Computed values

Pb$_6$Tl$_2$ThCa$_3$ (P$\bar{3}$m1, No. 164) by r2SCAN+rVV10 -> net magnetic moment 0.00 μB per atom
Sc3CN (P3m1) by DFT (r2SCAN) -> volume 15.1 Å³ per atom
ScBa$_3$Ge (P4/nmm, No. 129) by DFT (r2SCAN) -> root-mean-square Fermi velocity 2.04 10⁵ m/s, plasma frequency along a 1.39 eV, plasma frequency along b 1.39 eV, plasma frequency along c 0.90 eV
MnNiCd$_2$O$_4$ (P2/c, No. 13), temperature: 300 by r2SCAN+U (remark: without scattering by spins) -> lattice thermal conductivity in its best direction at 300 K by the Boltzmann equation in r2SCAN+U 6.91 W/(m K), mean lattice thermal conductivity with one isotope of each element at 300 K by the Boltzmann equation in r2SCAN+U 6.62 W/(m K), lattice thermal conductivity along a at 300 K by the Boltzmann equation in r2SCAN+U 6.46 W/(m K), lattice thermal conductivity along b at 300 K by the Boltzmann equation in r2SCAN+U 6.55 W/(m K), lattice thermal conductivity along c at 300 K by the Boltzmann equation in r2SCAN+U 6.87 W/(m K)
AgBS$_2$ (I$\bar{4}$2d, No. 122), wavelength: 355, thickness: 2000, diameter: 80, bias: 5, gap: HSE06, bands: semilocal by HSE06, with r2SCAN's spin-orbit correction -> calculated band gap in the photodiode 2.99 eV
TiZr$_7$Ba$_8$O$_{24}$ (210) surface (Pm$\bar{3}$m, No. 221) by DFT (r2SCAN) -> surface energy 1.44 J/m²
In$_4$SeS$_3$ (Cc, No. 9) by r2SCAN+rVV10 -> change of the mean refractive index with pressure 191.93 10⁻³ per GPa, largest stress-optic coefficient 133.43 per TPa, largest acousto-optic figure of merit for longitudinal sound 1083.3 10⁻¹⁵ s³/kg, largest Brillouin figure n⁷p²/ρv 6811 10⁻⁹ m² s/kg
CoFeSi$_4$ (01$\bar{1}$5) surface (R$\bar{3}$m, No. 166) by DFT (r2SCAN) -> surface energy 1.74 J/m²
SnWO4 (Cmmm) by r2SCAN+U -> largest atomic moment 0.93 μB, magnetisation 0.00 T, lead of parallel spins over the best other order -37 meV per magnetic atom
NiFeV$_2$Ge$_2$ (P$\bar{4}$m2, No. 115) by DFT (r2SCAN) -> volume 13.8 Å³ per atom
In$_2$AgNaS$_4$ (Imma, No. 74) by DFT (r2SCAN) -> bulk modulus 67 GPa
W$_2$TaSi$_4$N$_9$ (P3m1, No. 156) by DFT (r2SCAN) -> transmittance of daylight through a film 200 nm thick 18 %, plasmonic quality −ε1/ε2 at 555 nm 0.00, reflectance at 555 nm 27 %, contrast of the reflectance between polarisations at 555 nm 2 points
TaTh$_2$AlSrO$_9$ (P2$_1$, No. 4) by DFT (r2SCAN) -> density 8.77 g/cm³, energy above competing phases 119 meV/atom, cohesive energy 7.21 eV/atom
Au5Si3 (P2/m) by DFT (r2SCAN) -> net magnetic moment 0.00 μB per atom
NbZr$_5$N$_6$ (C2/m, No. 12) by DFT (r2SCAN) -> logarithmic mean energy of the phonons that couple in r2SCAN 20.0 meV, London penetration depth without defects 46 nm, coherence length without defects in r2SCAN 21 nm, spread of the superconducting gap over the Fermi surface in r2SCAN 34 %, product of λ and the phonons' mean square energy in r2SCAN 1197 meV²
ScCuBaS$_3$ (Cmcm, No. 63) by perturbation theory (r2SCAN) -> electronic permittivity, as AMSET was given it 6.9
Zn$_2$SiSe$_4$ (001) surface (I$\bar{4}$, No. 82) by r2SCAN+rVV10 -> surface energy 0.63 J/m²
TaMgN$_2$ (R$\bar{3}$m, No. 166) by DFT (r2SCAN) -> density 9.34 g/cm³, energy above competing phases 95 meV/atom, cohesive energy 6.08 eV/atom, states at Fermi level 0.25 per eV per atom
Cs3LiSi4As4Te4 (R3m) by DFT (r2SCAN) -> electronic permittivity 3.42, lowest optical vibration at Γ 9 cm⁻¹, highest vibration at Γ, with the longitudinal shift 443 cm⁻¹, mean frequency of the polar vibrations 46 cm⁻¹
BeLiP (P6$_3$mc, No. 186), start: r²SCAN, carriers: both by G₀W₀@r2SCAN, with spin-orbit coupling where it matters, at 300 K -> density-of-states mass of the electrons by G0W0 2.37 mₑ, density-of-states mass of the holes by G0W0 0.44 mₑ
Al$_4$Be (I4/m, No. 87), spin-orbit: if heavy by DFT (r2SCAN) -> resistivity at 300 K of a square wire 8 nm wide in r2SCAN, with any correction for spin-orbit coupling 11.1 μΩ cm
RuONCl$_3$ (Cmcm, No. 63) by hybrid DFT (HSE06) -> calculated band gap 3.13 eV
Y$_3$CaCO$_3$ (Pm$\bar{3}$m, No. 221) by r2SCAN, for the best-conducting or the mean polarisation -> energy of the lowest plasmon for the best-conducting or the mean polarisation 1.61 eV
TiZrSc$_2$Y$_2$Ca$_2$O$_{12}$ (Pc, No. 7) by DFT (r2SCAN) -> electronic permittivity 4.52, lowest optical vibration at Γ 85 cm⁻¹, highest vibration at Γ, with the longitudinal shift 744 cm⁻¹, mean frequency of the polar vibrations 179 cm⁻¹